Computed values

BN(CH3)2* dissociation to N(CH3)2* + B* at the (110) surface of molybdenum by harmonic transition-state theory on r2SCAN+rVV10//rev-vdW-DF2 (remark: the same calculation in rev-vdW-DF2 missed its lab check on barriers) -> log10 of the forward rate constant in s⁻¹ (200 °C) -1.9, log10 of the forward rate constant in s⁻¹ (300 °C) 0.7, log10 of the forward rate constant in s⁻¹ (400 °C) 2.5, log10 of the backward rate constant in s⁻¹ (300 °C, per site at unit coverages) 3.9
COOH* dissociation into CO* and OH* on Ru(10-11) by harmonic transition-state theory on RPBE//rev-vdW-DF2 -> log10 of the forward rate constant in s⁻¹ (200 °C) 10.5, log10 of the forward rate constant in s⁻¹ (300 °C) 11.1, log10 of the forward rate constant in s⁻¹ (400 °C) 11.6, log10 of the backward rate constant in s⁻¹ (300 °C, per site at unit coverages) 1.2